formula & functional & remark & result \\
\hline
the reaction Ru(CH3C(O)CC(CH3)O)* → Ru* + CH3C(O)CC(CH3)O* on Ru/Si-terminated CsCl-type RuSi(110) & r2SCAN+rVV10//rev-vdW-DF2 & the same calculation in rev-vdW-DF2 missed its lab check; the saddle has no imaginary mode on a rigid slab & transition-state energy relative to the adsorbed reactant 0.70 eV \\
step in which adsorbed CH₃N(CH)CH₃ and adsorbed O react to give adsorbed CH₃N(C)CH₃ and adsorbed OH on W(110) & rev-vdW-DF2 & - & length of the breaking C-H bond in the transition state 1.55 Å; d(H–O) at the transition state for the incipient bond 1.22 Å; magnitude of the TS imaginary frequency with the slab atoms held fixed 1426 cm^-1; net Bader charge of the adsorbate at the transition state -1.68 e; ZPE difference between transition state and initial state -0.11 eV \\